First-principles data

According to r2SCAN+rVV10, the reaction Hf(OiPr)4 → C12H27HfO4* + H* (by C-H scission; Hf(OiPr)4 = tetraisopropoxohafnium) at a full inhibitor layer of acetylacetone (enol) (bound by Hacac → C5H7O2* + ½ H2; 2.7 per nm²) on bare W(110) (1.48 nm² cell) has a Bader charge of the reacting W atom at the transition state of 0.38 e, a Bader charge of the reacting C atom at the transition state of -0.26 e and a Bader charge of the reacting H atom at the transition state of -0.22 e.